[a collision-limit estimate on r²SCAN-D4//PBE0-D3(BJ)] gas-phase reaction HfF4(NH3) → HfF4 + NH3 (remark: not checked against measurements): log10(k∞,max/s⁻¹) at 200 °C = 5.9, log10(k∞,max/s⁻¹) at 300 °C = 7.8, log10(k∞,max/s⁻¹) at 400 °C = 9.1
[a collision-limit estimate on r²SCAN-D4//PBE0-D3(BJ)] the gas-phase reaction TiCp(NEtMe)3 → TiCp(NEtMe)2 + NEtMe (remark: not checked against measurements): log10(k∞,max/s⁻¹) at 200 °C = -8.8, log10(k∞,max/s⁻¹) at 300 °C = -3.6, log10(k∞,max/s⁻¹) at 400 °C = 0.0
[a collision-limit estimate on r²SCAN-D4//PBE0-D3(BJ)] gas-phase reaction Ru(CO)4(PF3) → Ru(CO)4 + PF3 (remark: not checked against measurements): log10(k∞,max/s⁻¹) at 200 °C = 2.1, log10(k∞,max/s⁻¹) at 300 °C = 5.0, log10(k∞,max/s⁻¹) at 400 °C = 7.0
[a collision-limit estimate on ωB97M-V//PBE0-D3(BJ)] gas-phase reaction [NbF5]2 → 2 NbF5 (remark: not checked against measurements): log10(k∞,max/s⁻¹) at 200 °C = 8.2, log10(k∞,max/s⁻¹) at 300 °C = 10.0, log10(k∞,max/s⁻¹) at 400 °C = 11.2
[a collision-limit estimate on ωB97M(2)//PBE0-D3(BJ)] gas-phase reaction Ga(allyl) → Ga + allyl (remark: not checked against measurements): log10(k∞,max/s⁻¹) at 200 °C = -8.9, log10(k∞,max/s⁻¹) at 300 °C = -4.5, log10(k∞,max/s⁻¹) at 400 °C = -1.5
[a collision-limit estimate on PBE0-D3(BJ)] gas-phase reaction TaF4(SMe) → TaF4 + SMe (remark: not checked against measurements): log10(k∞,max/s⁻¹) at 200 °C = -15.5, log10(k∞,max/s⁻¹) at 300 °C = -9.5, log10(k∞,max/s⁻¹) at 400 °C = -5.4
[a collision-limit estimate on ωB97M-V//PBE0-D3(BJ)] gas-phase reaction SiMe2(NMe2)2 → SiMe(NMe2)2 + Me (remark: not checked against measurements): log10(k∞,max/s⁻¹) at 200 °C = -24.4, log10(k∞,max/s⁻¹) at 300 °C = -16.8, log10(k∞,max/s⁻¹) at 400 °C = -11.5
[a collision-limit estimate on CCSD(T)//PBE0-D3(BJ)] the gas-phase reaction W(nPr)Cl5 → WCl5 + nPr (remark: not checked against measurements; spin-orbit coupling is treated only roughly): log10(k∞,max/s⁻¹) at 200 °C = 8.3, log10(k∞,max/s⁻¹) at 300 °C = 10.3, log10(k∞,max/s⁻¹) at 400 °C = 11.7
[a collision-limit estimate on CCSD(T)//PBE0-D3(BJ)] gas-phase reaction SnI2 → SnI + I (remark: not checked against measurements; spin-orbit coupling is treated only roughly): log10(k∞,max/s⁻¹) at 200 °C = -12.0, log10(k∞,max/s⁻¹) at 300 °C = -7.2, log10(k∞,max/s⁻¹) at 400 °C = -3.8
[a collision-limit estimate on ωB97M-V//PBE0-D3(BJ)] gas-phase reaction BH2(CF3) → BH2 + CF3 (remark: not checked against measurements): log10(k∞,max/s⁻¹) at 200 °C = -30.5, log10(k∞,max/s⁻¹) at 300 °C = -22.1, log10(k∞,max/s⁻¹) at 400 °C = -16.2
[a collision-limit estimate on ωB97M(2)//PBE0-D3(BJ)] the gas-phase reaction AlMeCl2(CO) → AlMeCl2 + CO (remark: not checked against measurements; at the collision or kT/h limit): log10(k∞,max/s⁻¹) at 300 °C = 13.1
[a collision-limit estimate on PBE0-D3(BJ)] the gas-phase reaction Zn(OMe)2 → Zn(OMe) + OMe (remark: not checked against measurements): log10(k∞,max/s⁻¹) at 200 °C = -16.7, log10(k∞,max/s⁻¹) at 300 °C = -10.5, log10(k∞,max/s⁻¹) at 400 °C = -6.2
[a collision-limit estimate on r²SCAN-D4//PBE0-D3(BJ)] gas-phase reaction [BH2(NEt2)]2 → 2 BH2(NEt2) (remark: not checked against measurements; at the collision or kT/h limit): log10(k∞,max/s⁻¹) at 300 °C = 13.1
[a collision-limit estimate on r²SCAN-D4//PBE0-D3(BJ)] gas-phase reaction Hf(NMe2)3(NiPr2) → Hf(NMe2)3 + NiPr2 (remark: not checked against measurements): log10(k∞,max/s⁻¹) at 200 °C = -19.4, log10(k∞,max/s⁻¹) at 300 °C = -12.4, log10(k∞,max/s⁻¹) at 400 °C = -7.6
[a collision-limit estimate on r²SCAN-D4//PBE0-D3(BJ)] the gas-phase reaction [FeCl2]2 → 2 FeCl2 (remark: not checked against measurements; a ground state's spin is unsure): log10(k∞,max/s⁻¹) at 200 °C = 1.0, log10(k∞,max/s⁻¹) at 300 °C = 4.0, log10(k∞,max/s⁻¹) at 400 °C = 6.2
[a collision-limit estimate on ωB97M-V//PBE0-D3(BJ)] gas-phase reaction [ZrPh4]2 → 2 ZrPh4 (remark: not checked against measurements; at the collision or kT/h limit): log10(k∞,max/s⁻¹) at 300 °C = 13.1
[a collision-limit estimate on ωB97M(2)//PBE0-D3(BJ)] gas-phase reaction [ZnCl(OEt)]2 → 2 ZnCl(OEt) (remark: not checked against measurements): log10(k∞,max/s⁻¹) at 200 °C = -1.6, log10(k∞,max/s⁻¹) at 300 °C = 2.1, log10(k∞,max/s⁻¹) at 400 °C = 4.7
[a collision-limit estimate on CCSD(T)//PBE0-D3(BJ)] gas-phase reaction WF4Cl2 → WF4Cl + Cl (remark: not checked against measurements): log10(k∞,max/s⁻¹) at 200 °C = -12.5, log10(k∞,max/s⁻¹) at 300 °C = -7.2, log10(k∞,max/s⁻¹) at 400 °C = -3.4
[a collision-limit estimate on ωB97M(2)//PBE0-D3(BJ)] gas-phase reaction SbH2(iBu) → SbH2 + iBu (remark: not checked against measurements): log10(k∞,max/s⁻¹) at 200 °C = -7.0, log10(k∞,max/s⁻¹) at 300 °C = -2.5, log10(k∞,max/s⁻¹) at 400 °C = 0.7
[a collision-limit estimate on ωB97M(2)//PBE0-D3(BJ)] gas-phase reaction Ba(acac)2 → Ba(acac) + acac, acac: acetylacetonato (remark: not checked against measurements): log10(k∞,max/s⁻¹) at 200 °C = -31.9, log10(k∞,max/s⁻¹) at 300 °C = -22.8, log10(k∞,max/s⁻¹) at 400 °C = -16.4
[a collision-limit estimate on CCSD(T)//PBE0-D3(BJ)] the gas-phase reaction GaPh3 → GaPh2 + Ph (remark: not checked against measurements): log10(k∞,max/s⁻¹) at 200 °C = -20.9, log10(k∞,max/s⁻¹) at 300 °C = -13.6, log10(k∞,max/s⁻¹) at 400 °C = -8.5
[a collision-limit estimate on ωB97M-V//PBE0-D3(BJ)] gas-phase reaction SnMe3(SH) → SnMe3 + SH (remark: not checked against measurements): log10(k∞,max/s⁻¹) at 200 °C = -18.6, log10(k∞,max/s⁻¹) at 300 °C = -12.4, log10(k∞,max/s⁻¹) at 400 °C = -8.0
[a collision-limit estimate on PBE0-D3(BJ)] the gas-phase reaction In(OiPr) → In + OiPr (remark: not checked against measurements; spin-orbit coupling is treated only roughly): log10(k∞,max/s⁻¹) at 200 °C = -19.8, log10(k∞,max/s⁻¹) at 300 °C = -13.6, log10(k∞,max/s⁻¹) at 400 °C = -9.1
[a collision-limit estimate on ωB97M-V//PBE0-D3(BJ)] gas-phase reaction SiI4 → SiI3 + I (remark: not checked against measurements): log10(k∞,max/s⁻¹) at 200 °C = -11.2, log10(k∞,max/s⁻¹) at 300 °C = -6.2, log10(k∞,max/s⁻¹) at 400 °C = -2.6